Computed values

PBEsol run on MnAlSi (P4/nmm) finished: average volume per atom = 14 Å3/atom